When one H2 molecule in amorphous SiO2 (at one cell's lowest site, centred 3.03 Å from the nearest atom of the undisturbed glass, closest contact H to O 2.74 Å) is calculated with rev-vdW-DF2 on r²SCAN+rVV10 geometries (remark: not checked against measurements; a learned potential made the glass), the binding energy of the dissolved species in the host (free gas as zero, negative if bound) is -0.13 eV.

When interstitially incorporated Ag in amorphous Ta50Si20N30 (relaxed from the largest voids, site-averaged) is calculated with RPBE on r²SCAN geometries (remark: not checked against measurements; a learned potential made the glass; the glass settled further at some sites), the solution energy with respect to elemental bulk Ag is 1.25 eV.

When one CO2 molecule in OSG (SiCOH) with two methyl groups per three Si atoms (modeled as Si27C18O45H54) (most favorable site in one cell, center to nearest glass atom 2.52 Å before insertion, shortest contact after insertion 2.55 Å for O–H) is calculated with rev-vdW-DF2 on r²SCAN+rVV10 geometries (remark: not checked against measurements; the glass is a bond-switching model), the binding energy of the dissolved species in the host (free gas as zero, negative if bound) is -0.26 eV.

We ran optB86b-vdW on r²SCAN geometries on substitutional Al on the Ti site in titanium mononitride in Fm-3m, No. 225 (chemical potentials bounded by the elemental phases or spontaneous vacancy formation, competing compounds not considered) (remark: not checked against measurements) and found that its defect formation energy of dissolved Al, Ti-rich chemical potentials, bulk Al reference is 0.70 eV and its defect formation energy of dissolved Al, N-rich chemical potentials, bulk Al reference is -1.81 eV.

We ran HSE06 on r²SCAN geometries on an extra Cu atom in amorphous Y2O3 (charge +1, Fermi level at mid-gap, mean over cells' lowest sites) (remark: not checked against measurements; a learned potential made the glass; the glass settled further in some cells) and found that its insertion energy relative to an isolated Cu atom is -3.25 eV.

When substitutional Ru in iridium in Fm-3m, No. 225 is calculated with RPBE on r²SCAN geometries (remark: not checked against measurements), the Ru defect formation energy (reference: elemental bulk Ru) is -0.17 eV.

When an isolated In atom dissolved in sp²-bonded a-BN (q = +1, midgap Fermi level, mean over the most stable site in each supercell) is calculated with DD-PBE0 on r²SCAN geometries (remark: not checked against measurements; the glass is a bond-switching model; the glass settled further in some cells), the insertion energy relative to an isolated In atom is -2.17 eV.

When substitutional La on the Si site in tungsten disilicide in I4/mmm, No. 139 (chemical potentials bounded by the elemental phases or spontaneous vacancy formation, competing compounds not considered) is calculated with DFT (r2SCAN) (remark: not checked against measurements; may not be converged with the cell's size), the defect formation energy of dissolved La, W-rich chemical potentials, bulk La reference is 5.40 eV and the defect formation energy of dissolved La, Si-rich chemical potentials, bulk La reference is 5.87 eV.

We ran r²SCAN on r²SCAN+rVV10 geometries on one HF molecule in phosphosilicate glass with one P to eight Si (modelled as Si32P4O74) (at one cell's lowest site, centred 2.61 Å from the nearest atom of the undisturbed glass, closest contact H to O 1.53 Å) (remark: not checked against measurements; the glass is a bond-switching model) and found that its binding energy of the dissolved species in the host (free gas as zero, negative if bound) is -0.59 eV.

When the bound B–vacancy pair, with the vacancy on the Al site, in titanium trialuminide in I4/mmm, No. 139 (symmetry-distinct Al site of lowest energy, 4 B–Ti and 8 B–Al contacts, vacancy creation included, B via conversion of B2H6 to H2, elemental Al reservoir) is calculated with DFT (r2SCAN) (remark: not checked against measurements), the solution energy without ZPE correction is 1.85 eV and the ZPE-corrected solution energy is 1.46 eV.

When substitutional Al on the B site in titanium diboride in P6/mmm, No. 191 (chemical potentials bounded by the elemental phases or spontaneous vacancy formation, competing compounds not considered) is calculated with PBEsol on r²SCAN geometries (remark: not checked against measurements; may not be converged with the cell's size), the defect formation energy of dissolved Al, Ti-rich chemical potentials, bulk Al reference is 3.04 eV and the defect formation energy of dissolved Al, B-rich chemical potentials, bulk Al reference is 4.74 eV.

We ran RPBE on r²SCAN geometries on substitutional Ag on the Al site in scandium trialuminide in Pm-3m, No. 221 (remark: not checked against measurements) and found that its E_sol(Ag), μ_Ag = E_bulk(Ag), μ_Al = E_bulk(Al) is 0.09 eV.

When an interstitial W atom in tantalum monocarbide in Fm-3m, No. 225 is calculated with PBEsol on r²SCAN geometries (remark: not checked against measurements), the W defect formation energy (reference: elemental bulk W) is 11.70 eV.

When an interstitial Al atom in N5 Ta4 in I4/m, No. 87 is calculated with DFT (r2SCAN) (remark: not checked against measurements), the Al defect formation energy (reference: elemental bulk Al) is 0.43 eV.

We ran PBEsol on r²SCAN geometries on an extra Sb atom in organosilicate low-k glass (SiCOH) with one methyl group bonded to each Si (q = -1, midgap Fermi level, mean over the most stable site in each supercell) (remark: not checked against measurements; the glass is a bond-switching model) and found that its solution energy with respect to elemental bulk Sb is 3.56 eV and its insertion energy relative to an isolated Sb atom is 0.46 eV.

When Ru interstitial in hydrogenated amorphous silicon nitride (a-SiN:H, 20 at.% H) (total cell charge 0, mean over cells of the lowest-energy site) is calculated with DD-PBE0 on r²SCAN geometries (remark: not checked against measurements; the glass is a bond-switching model; the glass settled further in some cells), the insertion energy relative to an isolated Ru atom is -3.50 eV.

We ran RPBE on rescaled r²SCAN geometries on an interstitial N atom in trinickel silicide in Pm-3m, No. 221 (ground-state site, N–Ni coordination number 6, nitrogen uptake from NH3 with H2 evolution) (remark: not checked against measurements) and found that its solution energy without ZPE correction is 3.05 eV and its ZPE-corrected solution energy (ZPE from r2SCAN) is 2.68 eV.

We ran DFT (r2SCAN) on substitutional Na on the Al site in copper dialuminide in I4/mcm, No. 140 (chemical potentials bounded by the elemental phases or spontaneous vacancy formation, competing compounds not considered) (remark: not checked against measurements) and found that its defect formation energy of dissolved Na, Cu-rich chemical potentials, bulk Na reference is 0.78 eV and its defect formation energy of dissolved Na, Al-rich chemical potentials, bulk Na reference is 1.02 eV.

We ran r²SCAN+rVV10 on one Kr atom in amorphous Si42C10O64 cell representing H-free SiOC with 9 at.% C (most favorable site in one cell, center to nearest glass atom 3.49 Å before insertion, shortest contact after insertion 3.49 Å for Kr–O) (remark: not checked against measurements; the glass is a bond-switching model) and found that its binding energy of the dissolved species in the host (free gas as zero, negative if bound) is -0.33 eV and its ZPE correction to the solution energy is 0.01 eV.

When one Kr atom in organosilicate glass (SiCOH) with 25% of its bridges as Si-CH2-Si (Si32C16O48H32 model) (most favorable site in one cell, center to nearest glass atom 3.37 Å before insertion, shortest contact after insertion 3.39 Å for Kr–H) is calculated with r²SCAN+rVV10 (remark: not checked against measurements; the glass is a bond-switching model), the binding energy of the dissolved species in the host (free gas as zero, negative if bound) is -0.29 eV and the ZPE correction to the solution energy is 0.00 eV.

We ran DFT (r2SCAN) on borosilicate glass with 4 B per 15 Si and one extra Ru atom (total cell charge 0, mean over cells of the lowest-energy site) (remark: not checked against measurements; the glass is a bond-switching model) and found that its solution energy with respect to elemental bulk Ru is 5.05 eV and its insertion energy relative to an isolated Ru atom is -1.22 eV.

We ran RPBE on r²SCAN geometries on substitutional Ru on the Hf site in hafnium diboride in P6/mmm, No. 191 (chemical potentials bounded by the elemental phases or spontaneous vacancy formation, competing compounds not considered) (remark: not checked against measurements; may not be converged with the cell's size) and found that its defect formation energy of dissolved Ru, Hf-rich chemical potentials, bulk Ru reference is 4.26 eV and its defect formation energy of dissolved Ru, B-rich chemical potentials, bulk Ru reference is 1.32 eV.

When Cl trapped at a vacancy of Sc in ScAl in Pm-3m (Cl next to 1 Al and 4 Sc, one Al atom moved from its own site to a site of Sc, including the vacancy's formation, Cl taken from HCl with release of H2, removed Sc referred to the pure element) is calculated with r²SCAN+rVV10 on rescaled r²SCAN geometries (remark: not checked against measurements), the solution energy without ZPE correction is 1.87 eV and the ZPE-corrected solution energy (ZPE from r2SCAN) is 1.87 eV.

We ran PBE0-D3(BJ) on r²SCAN+rVV10 geometries on one N2 molecule in a-SiN:H with 20 at.% H (Si44N62H26 model) (most favorable site in one cell, center to nearest glass atom 2.13 Å before insertion, shortest contact after insertion 2.11 Å for N–H) (remark: not checked against measurements; the glass is a bond-switching model; for the intact gas, which may also react with the glass) and found that its binding energy of the dissolved species in the host (free gas as zero, negative if bound) is 0.37 eV.